Relaxed structures from a DFT study of these cases:
- an N vacancy with added H near the interface of SiO2 on the polar faces of GaN
- an N vacancy near the interface of SiO2 on the polar faces of GaN

They can include metastable forms and reference structures, such as a clean host or a free molecule. Learned potentials proposed many of the starting structures, and made any amorphous part.

A periodic cell (Ga79H7N74O73Si33), relaxed in r2SCAN:
266
Lattice="11.4786 0 0 -0.4415 11.4701 0 0.483 -0.349 25.1699" pbc="T T T"
N 2.269 8.883 0.45
N 8.432 7.238 0.513
N 4.564 11.143 0.608
N 9.347 4.216 0.71
N 3.19 5.767 0.727
N 0.085 6.514 0.724
N 5.382 8.042 0.698
N 6.217 4.915 0.757
N 10.679 9.597 0.835
N 7.692 10.38 0.836
N 1.853 0.492 0.861
N 10.282 1.222 0.915
N 7.163 1.958 0.903
N 0.977 3.504 0.859
N 4.074 2.76 0.978
Ga 4.041 9.38 1.229
Ga 7.982 5.468 1.278
Ga 1.846 7.094 1.279
Ga 10.222 7.769 1.265
Ga 7.169 8.578 1.334
Ga 0.995 10.123 1.339
Ga 6.729 0.143 1.387
Ga 3.687 0.917 1.355
Ga 8.943 2.465 1.446
Ga 11.088 4.774 1.374
Ga 4.962 6.235 1.387
Ga 0.531 1.74 1.512
Ga 5.846 3.219 1.536
Ga 2.727 4.033 1.456
Ga 9.421 10.921 1.5
N 4.052 9.351 3.228
N 6.715 0.155 3.347
N 3.643 0.928 3.337
N 11.109 4.761 3.329
N 8.021 5.531 3.269
N 4.943 6.289 3.327
N 1.858 7.08 3.258
N 10.213 7.81 3.252
N 7.153 8.57 3.287
N 0.985 10.104 3.297
N 0.547 1.719 3.429
N 8.914 2.474 3.396
N 5.83 3.226 3.448
N 2.726 4.017 3.387
N 9.381 10.881 3.423
Ga 0.081 6.558 3.92
Ga 5.374 8.083 3.93
Ga 2.309 8.843 3.947
Ga 1.875 0.417 3.973
Ga 10.252 1.208 4.031
Ga 7.153 1.935 4.017
Ga 4.044 2.717 4.014
Ga 0.958 3.515 4.018
Ga 9.341 4.276 3.976
Ga 6.275 5.032 3.991
Ga 3.171 5.81 3.974
Ga 8.472 7.296 3.95
Ga 10.703 9.573 3.96
Ga 7.598 10.351 3.974
Ga 4.505 11.114 3.966
N 1.856 0.425 5.922
N 0.951 3.508 5.949
N 9.339 4.28 5.926
N 6.258 5.037 5.94
N 3.175 5.806 5.924
N 0.083 6.558 5.887
N 8.468 7.311 5.917
N 5.381 8.082 5.903
N 2.308 8.847 5.907
N 10.707 9.588 5.911
N 7.594 10.359 5.927
N 4.504 11.122 5.931
N 10.25 1.203 5.974
N 7.135 1.95 5.954
N 4.035 2.733 5.964
Ga 8.903 2.489 6.548
Ga 9.377 10.859 6.543
Ga 6.715 0.163 6.573
Ga 3.612 0.931 6.562
Ga 0.556 1.716 6.581
Ga 5.817 3.248 6.567
Ga 2.705 4.032 6.58
Ga 11.109 4.785 6.575
Ga 8.014 5.532 6.592
Ga 4.935 6.305 6.586
Ga 1.839 7.067 6.563
Ga 10.241 7.819 6.564
Ga 7.142 8.584 6.562
Ga 4.065 9.342 6.579
Ga 0.984 10.118 6.569
N 6.725 0.169 8.535
N 3.61 0.941 8.512
N 0.57 1.719 8.538
N 8.883 2.489 8.473
N 5.806 3.256 8.517
N 2.674 4.048 8.519
N 11.098 4.78 8.515
N 1.831 7.067 8.502
N 10.22 7.831 8.521
N 7.143 8.596 8.535
N 0.998 10.133 8.523
N 9.391 10.858 8.484
N 7.992 5.525 8.556
N 4.935 6.303 8.557
N 4.078 9.342 8.556
Ga 10.233 1.214 9.021
Ga 7.133 1.98 9.139
Ga 4.005 2.767 9.077
Ga 8.465 7.307 9.113
Ga 7.645 10.378 9.147
Ga 4.502 11.161 9.124
Ga 1.87 0.431 9.217
Ga 0.921 3.526 9.23
Ga 9.352 4.249 9.163
Ga 6.222 5.014 9.239
Ga 3.148 5.81 9.209
Ga 0.064 6.559 9.208
Ga 5.404 8.06 9.203
Ga 2.277 8.823 9.159
Ga 10.726 9.595 9.196
N 10.203 1.251 10.905
N 3.954 2.804 10.964
O 8.223 7.237 11.026
N 7.098 1.968 11.099
N 9.314 4.233 11.079
N 3.16 5.811 11.134
N 0.056 6.588 11.091
N 2.32 8.821 11.106
N 10.818 9.65 11.119
N 7.724 10.38 11.12
N 4.5 11.179 11.107
N 0.851 3.505 11.225
N 1.918 0.467 11.283
N 6.17 4.976 11.261
N 5.421 8.09 11.254
Ga 4.056 9.38 11.497
Ga 0.434 1.657 11.638
Ga 9.552 10.955 11.639
Ga 6.759 0.177 11.689
Ga 3.718 1.086 11.732
Ga 8.896 2.45 11.692
Ga 5.686 3.139 11.721
Ga 7.974 5.423 11.745
Ga 2.658 4.035 11.808
Ga 1.796 7.029 11.843
Ga 7.196 8.654 11.767
Ga 11.029 4.904 11.946
Ga 1.061 10.104 11.894
Ga 4.857 6.277 11.956
Ga 10.373 7.909 12.206
O 10.913 0.25 13.186
O 4.905 2.01 13.2
H 2.724 3.95 13.332
O 8.879 1.908 13.443
H 1.682 6.933 13.371
O 6.136 11.104 13.394
O 8.36 5.498 13.49
O 1.509 9.784 13.634
O 7.404 8.883 13.738
O 4.864 6.318 13.786
H 8.221 8.439 14.04
Si 9.881 5.388 14.072
Si 9.826 0.883 14.246
Si 7.031 10.4 14.49
Si 4.998 2.415 14.793
O 6.159 3.575 14.821
O 3.281 8.094 14.841
O 8.463 11.089 14.781
Si 2.418 9.467 14.907
O 10.014 4.062 15.011
O 3.531 10.662 14.978
Si 3.994 6.66 15.105
O 9.944 6.598 15.222
O 3.56 2.938 15.309
O 2.848 5.508 15.342
O 10.64 1.574 15.458
O 0.989 3.506 15.641
O 5.454 1.183 15.738
O 6.069 10.217 15.767
Si 10.919 3.11 15.931
Si 2.51 4.024 15.903
O 7.575 5.71 15.984
Si 4.695 11.084 16.016
Si 6.898 4.223 16.122
O 1.586 9.431 16.28
Si 8.799 6.743 16.354
O 4.89 6.771 16.495
O 8.423 8.349 16.492
O 7.934 3.134 16.708
O 10.586 9.851 16.878
O 5.711 4.407 17.218
Si 9.103 9.511 17.437
O 10.41 3.222 17.484
O 2.647 4.068 17.491
Si 0.582 9.548 17.51
O 4.183 10.801 17.514
O 8.127 10.797 17.631
Si 5.374 5.891 17.796
O 9.283 6.34 17.844
Si 8.873 3.071 18.037
O 0.577 8.159 18.363
O 1.052 10.776 18.478
O 6.723 6.366 18.615
O 8.64 1.671 18.794
Si 8.052 0.176 18.939
Si 2.822 4.836 18.882
O 4.159 5.763 18.852
Si 8.244 5.875 19.013
O 9.388 9.032 18.963
Si 4.899 -0.217 19.05
O 6.462 0.175 19.094
O 8.41 4.256 19.056
O 1.549 5.786 19.177
O 4.062 1.14 19.338
Si 1.057 7.257 19.627
O 2.959 3.635 19.933
Si 1.241 -0.174 20.003
O 4.056 10.012 20.034
O 1.667 1.372 20.242
Si 3.144 2.081 20.297
O 2.326 7.999 20.298
Si 9.48 9.985 20.287
O 8.178 10.933 20.285
O 10.725 11.014 20.328
O 8.689 6.521 20.419
O 11.304 7.034 20.68
Si 2.892 9.357 20.973
O 1.689 10.437 21.038
Si 9.827 7.28 21.292
O 9.566 8.875 21.438
O 3.914 2.198 21.709
O 5.332 0.053 22.335
O 3.244 8.962 22.514
Si 4.81 1.484 22.827
O 9.652 6.726 22.829
O 5.737 8.975 23.412
O 4.895 4.484 23.518
O 1.102 7.667 23.513
O 9.752 2.247 23.625
O 6.023 2.25 23.59
O 8.337 4.425 23.637
O 11.049 4.595 23.554
O 2.306 5.067 23.564
O 1.102 1.219 23.737
O 6.963 6.587 23.661
O 7.769 -0.229 23.798
O 4.264 6.927 23.808
Si 2.259 8.727 23.803
O 8.342 8.658 23.797
Ga 5.582 10.713 23.786
O 9.897 10.682 23.818
Ga 0.739 5.916 23.936
Si 8.52 7.072 23.937
O 1.598 10.222 23.879
O 3.685 1.028 23.974
Ga 6.58 4.021 23.98
Ga 10.836 0.92 24.114
Si 9.767 3.786 24.056
Si 3.755 5.403 24.1
Si 5.721 7.576 24.097
Si 8.431 10.19 24.233
Si 2.282 0.297 24.272
H 7.617 1.58 25.046
H 1.472 3.104 25.005
H 11.111 9.369 24.988
H 4.634 2.442 25.133

A periodic cell (Ga79H7N74O73Si33), relaxed in r2SCAN:
266
Lattice="11.4786 0 0 -0.4415 11.4701 0 0.483 -0.349 25.1699" pbc="T T T"
N 2.291 8.889 0.437
N 8.453 7.242 0.503
N 4.588 11.154 0.599
N 9.373 4.222 0.701
N 6.24 4.922 0.744
N 3.213 5.774 0.719
N 0.108 6.52 0.72
N 5.404 8.051 0.687
N 10.703 9.605 0.825
N 7.717 10.389 0.828
N 1.879 0.501 0.85
N 10.307 1.227 0.905
N 7.19 1.965 0.891
N 1.001 3.511 0.852
N 4.101 2.767 0.967
Ga 4.065 9.389 1.218
Ga 3.713 0.925 1.349
Ga 8.006 5.474 1.269
Ga 1.87 7.103 1.269
Ga 10.245 7.778 1.256
Ga 7.193 8.586 1.325
Ga 1.02 10.131 1.329
Ga 6.755 0.152 1.379
Ga 8.97 2.472 1.438
Ga 2.753 4.04 1.446
Ga 11.112 4.78 1.37
Ga 4.989 6.242 1.375
Ga 0.555 1.747 1.503
Ga 5.874 3.227 1.525
Ga 9.446 10.928 1.494
N 1.888 7.092 3.247
N 10.242 7.822 3.243
N 4.082 9.362 3.216
N 6.747 0.166 3.339
N 3.672 0.937 3.329
N 11.138 4.77 3.326
N 8.052 5.541 3.258
N 4.977 6.3 3.315
N 7.184 8.58 3.276
N 1.014 10.116 3.288
N 0.576 1.728 3.421
N 8.947 2.483 3.387
N 5.865 3.236 3.437
N 2.757 4.027 3.378
N 9.412 10.892 3.416
Ga 0.111 6.572 3.909
Ga 8.502 7.306 3.942
Ga 5.406 8.095 3.92
Ga 2.341 8.856 3.935
Ga 1.904 0.427 3.967
Ga 10.283 1.217 4.028
Ga 7.188 1.945 4.011
Ga 4.079 2.728 4
Ga 0.989 3.522 4.008
Ga 9.367 4.284 3.971
Ga 6.309 5.044 3.984
Ga 3.204 5.823 3.957
Ga 10.732 9.584 3.955
Ga 7.63 10.36 3.97
Ga 4.538 11.124 3.955
N 1.889 0.438 5.918
N 7.178 1.963 5.947
N 4.078 2.747 5.948
N 0.989 3.517 5.942
N 9.367 4.288 5.922
N 6.299 5.052 5.932
N 3.215 5.824 5.905
N 0.118 6.576 5.877
N 8.504 7.322 5.906
N 5.42 8.097 5.891
N 2.345 8.863 5.895
N 10.74 9.603 5.907
N 7.633 10.37 5.921
N 4.541 11.134 5.918
N 10.287 1.215 5.971
Ga 3.652 0.945 6.543
Ga 11.139 4.798 6.542
Ga 1.881 7.084 6.541
Ga 6.754 0.176 6.563
Ga 0.588 1.726 6.581
Ga 8.943 2.495 6.557
Ga 5.861 3.262 6.557
Ga 2.751 4.049 6.551
Ga 8.052 5.552 6.599
Ga 4.977 6.322 6.575
Ga 10.269 7.837 6.561
Ga 7.182 8.594 6.561
Ga 4.104 9.354 6.57
Ga 1.018 10.128 6.563
Ga 9.411 10.874 6.552
N 6.764 0.187 8.516
N 3.655 0.962 8.49
N 8.935 2.491 8.49
N 5.856 3.273 8.505
N 2.731 4.075 8.486
N 11.13 4.797 8.48
N 4.982 6.322 8.542
N 1.877 7.086 8.485
N 10.255 7.847 8.517
N 7.189 8.604 8.525
N 4.121 9.356 8.545
N 1.039 10.142 8.516
N 9.427 10.876 8.491
N 0.608 1.736 8.556
N 8.038 5.547 8.564
Ga 10.27 1.212 9.065
Ga 7.172 1.988 9.142
Ga 4.054 2.787 9.054
Ga 0.104 6.573 9.124
Ga 4.547 11.179 9.107
Ga 1.928 0.434 9.186
Ga 0.978 3.577 9.163
Ga 9.39 4.26 9.161
Ga 6.265 5.032 9.234
Ga 3.203 5.834 9.187
Ga 8.506 7.334 9.168
Ga 5.457 8.076 9.207
Ga 2.326 8.843 9.151
Ga 10.76 9.609 9.227
Ga 7.671 10.385 9.151
N 3.999 2.836 10.936
N 10.285 1.259 10.99
N 0.135 6.555 11.028
N 7.14 1.982 11.1
N 9.353 4.24 11.077
N 3.198 5.852 11.112
O 8.26 7.256 11.062
N 2.372 8.853 11.116
N 10.857 9.692 11.107
N 7.733 10.394 11.094
N 4.537 11.207 11.073
N 0.913 3.604 11.153
N 5.465 8.104 11.232
N 1.98 0.502 11.281
N 6.204 5 11.257
H 10.985 7.307 11.331
Ga 0.56 1.769 11.435
Ga 4.128 9.409 11.476
Ga 9.55 10.911 11.632
Ga 6.799 0.182 11.706
Ga 3.78 1.116 11.724
Ga 8.934 2.456 11.717
Ga 5.731 3.162 11.705
Ga 8.014 5.468 11.723
Ga 2.722 4.078 11.778
Ga 1.855 7.068 11.833
Ga 1.064 10.111 11.823
Ga 11.043 4.91 11.945
Ga 4.9 6.318 11.942
Ga 7.247 8.668 11.868
O 4.885 2.012 13.17
H 2.732 3.964 13.3
H 1.642 6.941 13.344
O 8.88 1.831 13.435
O 6.071 11.171 13.407
O 10.183 11.275 13.388
O 8.395 5.442 13.47
O 7.412 8.911 13.675
O 1.323 9.738 13.661
O 4.786 6.335 13.773
Si 9.884 5.304 14.086
Ga 10.559 9.182 14.105
Si 9.658 0.751 14.333
Si 6.923 10.27 14.429
Si 4.974 2.376 14.771
O 6.138 3.532 14.801
O 3.173 8.072 14.874
Si 2.33 9.452 14.908
O 3.402 10.669 14.928
O 10.01 3.965 14.987
O 8.205 11.129 14.993
Si 3.925 6.64 15.101
O 9.942 6.521 15.223
O 3.538 2.911 15.283
O 2.786 5.472 15.326
O 10.609 1.471 15.44
O 0.968 3.412 15.638
O 5.402 1.13 15.705
O 5.893 10.066 15.679
Si 10.897 3.003 15.919
Si 2.477 3.977 15.888
O 7.535 5.673 15.942
Si 4.617 11.03 15.957
Si 6.864 4.188 16.103
Si 8.752 6.707 16.318
O 1.467 9.455 16.262
O 4.82 6.734 16.492
O 8.383 8.3 16.503
O 7.903 3.106 16.694
O 10.496 9.845 16.85
O 5.671 4.373 17.192
Si 9.01 9.48 17.439
O 10.377 3.135 17.467
O 2.62 4.028 17.475
Si 0.492 9.552 17.522
O 4.1 10.783 17.468
O 8.001 10.726 17.655
Si 5.33 5.851 17.781
O 9.24 6.284 17.808
Si 8.836 3.021 18.024
O 0.523 8.151 18.343
O 0.939 10.782 18.487
O 6.687 6.317 18.594
O 8.582 1.622 18.78
O 4.124 5.713 18.849
Si 7.96 0.141 18.945
Si 2.773 4.805 18.865
Si 4.812 -0.223 19
O 8.389 4.21 19.046
Si 8.212 5.83 18.988
O 9.373 9.035 18.958
O 6.371 0.174 19.086
O 1.502 5.771 19.124
O 3.968 1.132 19.282
Si 1.016 7.236 19.597
O 2.87 3.614 19.931
Si 1.163 -0.191 20.031
O 3.972 10.016 19.997
O 1.622 1.34 20.295
Si 3.094 2.063 20.29
O 2.294 7.964 20.261
Si 9.415 9.978 20.294
O 8.091 10.896 20.289
O 8.662 6.491 20.388
O 10.643 11.028 20.364
O 11.27 7.021 20.655
Si 2.838 9.328 20.944
O 1.601 10.369 21.027
Si 9.79 7.258 21.266
O 9.513 8.85 21.425
O 3.927 2.184 21.665
O 5.336 0.049 22.326
O 3.232 8.937 22.474
Si 4.823 1.489 22.8
O 9.639 6.713 22.806
O 5.738 8.983 23.402
O 4.909 4.486 23.51
O 11.064 4.606 23.542
O 1.101 7.679 23.515
O 6.043 2.257 23.552
O 9.776 2.252 23.616
O 8.355 4.425 23.631
O 2.322 5.076 23.558
O 1.121 1.221 23.727
O 6.972 6.59 23.653
O 7.789 -0.226 23.785
O 4.278 6.933 23.799
Si 2.273 8.729 23.788
O 8.351 8.66 23.797
Ga 5.601 10.723 23.775
O 9.916 10.682 23.804
Ga 0.755 5.923 23.932
Si 8.529 7.073 23.929
O 1.639 10.234 23.865
O 3.7 1.057 23.957
Si 9.787 3.791 24.047
Ga 6.596 4.023 23.965
Ga 10.856 0.921 24.104
Si 3.772 5.409 24.093
Si 5.734 7.585 24.087
Si 8.451 10.194 24.226
Si 2.307 0.309 24.262
H 7.647 1.586 25.035
H 1.495 3.113 24.998
H 11.134 9.377 24.978
H 4.656 2.445 25.121

A periodic cell (Ga79H7N74O73Si33, charge -2), relaxed in r2SCAN:
266
Lattice="11.4786 0 0 -0.4415 11.4701 0 0.483 -0.349 25.1699" pbc="T T T"
N 2.298 8.9 0.408
N 8.462 7.259 0.477
N 4.598 11.166 0.572
N 9.381 4.236 0.664
N 6.253 4.935 0.713
N 3.225 5.784 0.689
N 0.117 6.529 0.692
N 5.413 8.065 0.656
N 1.891 0.52 0.825
N 1.014 3.526 0.822
N 10.713 9.623 0.794
N 7.724 10.407 0.797
N 10.317 1.246 0.874
N 7.2 1.979 0.861
N 4.115 2.781 0.939
Ga 10.258 7.793 1.238
Ga 4.076 9.401 1.205
Ga 3.727 0.941 1.336
Ga 8.018 5.488 1.254
Ga 1.881 7.111 1.25
Ga 7.201 8.603 1.308
Ga 1.03 10.147 1.309
Ga 6.764 0.168 1.368
Ga 8.977 2.489 1.421
Ga 2.766 4.051 1.43
Ga 11.121 4.79 1.35
Ga 5.001 6.255 1.357
Ga 0.565 1.764 1.486
Ga 5.887 3.241 1.509
Ga 9.454 10.946 1.47
N 8.065 5.553 3.226
N 1.906 7.102 3.212
N 10.258 7.835 3.208
N 7.196 8.593 3.243
N 4.101 9.371 3.187
N 6.761 0.179 3.312
N 3.692 0.95 3.299
N 11.148 4.778 3.292
N 4.994 6.311 3.286
N 1.035 10.13 3.251
N 0.588 1.742 3.393
N 8.955 2.501 3.358
N 5.88 3.249 3.411
N 2.772 4.037 3.352
N 9.42 10.911 3.379
Ga 1.923 0.443 3.945
Ga 3.224 5.834 3.945
Ga 0.128 6.58 3.886
Ga 8.513 7.32 3.926
Ga 5.426 8.103 3.92
Ga 2.36 8.866 3.915
Ga 10.747 9.605 3.922
Ga 4.554 11.134 3.946
Ga 10.29 1.235 4.011
Ga 7.2 1.958 4.007
Ga 4.098 2.739 3.993
Ga 1.001 3.538 3.997
Ga 9.378 4.301 3.965
Ga 6.326 5.056 3.98
Ga 7.64 10.369 3.96
N 0.145 6.578 5.83
N 10.764 9.635 5.847
N 1.915 0.455 5.879
N 10.293 1.241 5.938
N 7.192 1.971 5.93
N 4.101 2.753 5.927
N 1.002 3.532 5.919
N 9.377 4.31 5.901
N 6.32 5.06 5.91
N 3.239 5.831 5.876
N 8.522 7.338 5.862
N 5.448 8.099 5.871
N 2.37 8.87 5.857
N 7.645 10.374 5.891
N 4.561 11.14 5.89
Ga 3.677 0.949 6.539
Ga 2.773 4.058 6.537
Ga 11.145 4.814 6.542
Ga 1.903 7.091 6.523
Ga 10.293 7.857 6.507
Ga 1.045 10.141 6.525
Ga 9.418 10.89 6.52
Ga 6.774 0.176 6.57
Ga 0.602 1.731 6.553
Ga 8.949 2.522 6.56
Ga 5.884 3.277 6.569
Ga 8.066 5.589 6.617
Ga 5.001 6.327 6.585
Ga 7.214 8.596 6.6
Ga 4.135 9.355 6.568
N 1.916 7.089 8.449
N 10.328 7.897 8.399
N 9.441 10.906 8.435
N 6.78 0.18 8.5
N 3.68 0.959 8.475
N 0.622 1.733 8.501
N 8.932 2.525 8.485
N 5.873 3.275 8.506
N 2.75 4.071 8.456
N 11.127 4.81 8.477
N 8.041 5.593 8.55
N 5.001 6.304 8.526
N 7.227 8.599 8.526
N 4.15 9.351 8.51
N 1.084 10.167 8.462
Ga 10.273 1.234 9.028
Ga 4.071 2.785 9.05
Ga 0.993 3.562 9.111
Ga 0.125 6.622 9.078
Ga 2.36 8.851 9.13
Ga 10.789 9.659 9.09
Ga 4.572 11.157 9.11
Ga 1.946 0.447 9.171
Ga 7.175 1.967 9.155
Ga 9.345 4.319 9.175
Ga 3.226 5.834 9.188
Ga 7.702 10.363 9.218
Ga 6.298 5.046 9.267
Ga 5.509 8.057 9.262
Ga 8.59 7.387 9.392
N 10.296 1.307 10.927
N 3.978 2.788 10.929
N 0.071 6.653 10.984
N 10.877 9.743 11.019
N 7.125 1.951 11.111
N 0.923 3.564 11.073
N 9.281 4.298 11.12
N 3.149 5.805 11.102
N 2.353 8.86 11.069
N 7.811 10.499 11.085
N 4.545 11.16 11.076
N 5.389 7.995 11.178
N 1.966 0.484 11.254
N 6.162 4.942 11.291
Ga 0.547 1.744 11.466
Ga 10.143 7.968 11.469
Ga 4.161 9.325 11.454
Ga 8.922 2.453 11.644
Ga 11.068 4.898 11.618
Ga 9.533 10.969 11.647
Ga 6.832 0.074 11.703
Ga 3.785 1.063 11.696
Ga 5.712 3.119 11.687
Ga 2.704 4.051 11.763
Ga 1.816 7.076 11.792
Ga 1.09 10.103 11.848
Ga 4.868 6.324 11.936
Ga 7.903 5.534 11.965
Ga 8.248 7.813 12.857
O 4.885 2.025 13.192
O 10.706 0.105 13.284
H 2.656 3.867 13.28
H 1.698 6.986 13.309
O 11.082 5.167 13.426
O 6.096 11.195 13.447
O 8.94 2.072 13.486
O 1.41 9.727 13.612
H 8.559 3.556 13.821
O 8.486 4.566 13.803
O 4.692 6.276 13.806
O 7.339 8.858 13.995
Si 9.71 0.87 14.305
Si 9.891 5.204 14.452
Si 6.949 10.333 14.491
Si 4.948 2.375 14.785
O 6.106 3.53 14.918
Si 2.308 9.448 14.896
O 3.442 10.622 14.933
O 8.257 11.232 14.931
O 3.111 8.039 14.984
Si 3.836 6.595 15.128
O 9.535 6.68 15.083
O 3.511 2.909 15.286
O 2.678 5.436 15.366
O 10.539 1.596 15.507
O 10.173 4.28 15.717
O 5.347 1.155 15.757
O 5.956 10.197 15.793
O 1.017 3.262 15.946
Si 2.488 3.946 15.972
O 7.341 5.737 16.004
Si 4.6 11.046 15.98
Si 10.937 2.972 16.245
Si 6.803 4.196 16.217
O 1.445 9.541 16.259
Si 8.526 6.815 16.357
O 4.713 6.643 16.558
O 8.218 8.392 16.633
O 7.933 3.191 16.799
O 10.44 9.858 16.875
O 5.659 4.336 17.359
O 2.804 4.04 17.536
Si 0.449 9.587 17.488
Si 8.967 9.561 17.482
O 4.024 10.793 17.477
O 8.028 10.861 17.725
O 10.37 2.894 17.787
O 9.143 6.324 17.781
Si 5.274 5.837 17.866
Si 8.784 3.026 18.185
O 0.5 8.178 18.319
O 0.88 10.802 18.499
O 6.636 6.355 18.651
Si 2.772 4.819 18.924
Si 4.726 -0.211 18.996
Si 7.878 0.162 19.039
O 8.348 1.699 18.98
O 4.119 5.729 19.002
Si 8.172 5.889 19.017
O 9.319 9.086 18.999
O 6.293 0.092 19.141
O 8.391 4.282 19.149
O 1.469 5.773 19.063
O 3.932 1.183 19.259
Si 0.988 7.24 19.549
Si 1.103 -0.197 20.043
O 2.755 3.625 19.998
O 3.843 10.057 20.004
O 2.274 7.926 20.245
Si 3.068 2.076 20.307
Si 9.378 10.025 20.328
O 1.627 1.302 20.363
O 8.632 6.59 20.394
O 8.022 10.896 20.371
O 10.566 11.124 20.362
O 11.253 7.013 20.62
Si 2.751 9.308 20.937
O 1.456 10.275 21.031
Si 9.798 7.303 21.262
O 9.576 8.898 21.449
O 3.958 2.208 21.645
O 5.344 0.058 22.311
O 3.205 8.934 22.452
Si 4.841 1.501 22.782
O 9.65 6.735 22.794
O 5.734 8.992 23.365
O 6.061 2.269 23.528
O 4.916 4.492 23.482
O 11.071 4.621 23.503
O 2.332 5.099 23.523
O 1.086 7.697 23.502
O 9.794 2.267 23.572
O 8.362 4.429 23.588
O 6.983 6.605 23.625
O 7.794 -0.214 23.749
O 1.131 1.235 23.696
O 4.292 6.939 23.767
Si 2.264 8.741 23.782
O 8.35 8.679 23.768
O 1.647 10.253 23.845
Ga 5.607 10.73 23.762
O 9.919 10.703 23.773
O 3.706 1.078 23.928
Ga 6.606 4.038 23.948
Ga 0.759 5.935 23.914
Si 8.536 7.094 23.914
Si 9.795 3.804 24.015
Ga 10.866 0.939 24.083
Si 3.782 5.419 24.069
Si 5.742 7.598 24.062
Si 2.317 0.328 24.244
Si 8.457 10.212 24.202
H 11.144 9.392 24.948
H 7.655 1.599 25.006
H 1.509 3.125 24.969
H 4.669 2.461 25.094
